compound & space group & system & functional & result \\
\hline
Co1 Ni4 Pd1 & Cmmm, #65 & +1.5% biaxial strain parallel to (001) & r2SCAN & lowest zone-center optical phonon frequency (negative if imaginary) 140.8 1/cm \\
Ga3 Hf4 Si5 & Cm, #8 & - & PET-OMat-S (machine-learned potential) & lowest zone-center optical phonon frequency (negative if imaginary) 85.46 1/cm \\
ordered Hg$_{0.75}$Zn$_{0.25}$Te & Amm2, #38 & at 2 GPa & Stillinger-Weber (force field) & lowest zone-center optical phonon frequency (negative if imaginary) 38.58 1/cm \\
AlB2-type zirconium boride & P6/mmm, #191 & strained +2.25% in shear between [11$\bar{2}$0] and [1$\bar{1}$00] & PBEsol & lowest zone-center optical phonon frequency (negative if imaginary) 453.8 1/cm \\
Cu1 Sc1 Se2 & R$\bar{3}$m, #166 & - & PBEsol & lowest zone-center optical phonon frequency (negative if imaginary) 56.18 1/cm \\
Al2 Ga1 Zn2 & I4/mmm, #139 & - & HSE06 & lowest zone-center optical phonon frequency (negative if imaginary) 37.22 1/cm \\
Hg4 S3 Se2 Zn1 & R3m, #160 & - & PET-OMAD-S (machine-learned potential) & lowest zone-center optical phonon frequency (negative if imaginary) 16.64 1/cm \\
rhombohedral dibismuth tritelluride & R$\bar{3}$m, #166 & uniaxially strained by -3.6% along [1$\bar{1}$00] & vdW-DF-C09 & lowest zone-center optical phonon frequency (negative if imaginary) 42.21 1/cm \\
Li2SnGeSe3S & Cm & +0.8% biaxial strain in the (100) plane & r2SCAN & lowest zone-center optical phonon frequency (negative if imaginary) 45.23 1/cm; orientationally averaged electronic relative permittivity ε$_{r}$,∞ 7.293; static refractive index n(0) averaged over directions 2.700 \\
SrCuBiSe3 & P21/m & - & r2SCAN & lowest zone-center optical phonon frequency (negative if imaginary) 38.99 1/cm; mean phonon thermal conductivity κ$_{ph}$ at a temperature of 300 K 0.922 W m-1 K-1; average lattice thermal conductivity of the isotopically pure crystal at 300 K 0.923 W m-1 K-1 \\
dialuminum trisulfide & C2/m, #12 & -3% biaxial strain parallel to (001) & vdW-DF & lowest zone-center optical phonon frequency (negative if imaginary) 42.59 1/cm \\
cubic trisodium antimonide & - & uniaxial [001] strain of +1%, laterally clamped & PBEsol & lowest zone-center optical phonon frequency (negative if imaginary) 82.10 1/cm \\
Co3 Ni1 & Pm$\bar{3}$m, #221 & at 4.5 GPa & MEAM (force field) & lowest zone-center optical phonon frequency (negative if imaginary) 215.2 1/cm \\
Hf1 Mg1 Sc1 & P3m1, #156 & - & HSE06 & lowest zone-center optical phonon frequency (negative if imaginary) 98.48 1/cm \\
Mg1 N4 Ni1 Th2 & Pmm2, #25 & - & r2SCAN & lowest zone-center optical phonon frequency (negative if imaginary) 60.16 1/cm \\
S1 Se5 W3 & P3m1, #156 & - & rVV10 & lowest zone-center optical phonon frequency (negative if imaginary) 14.29 1/cm \\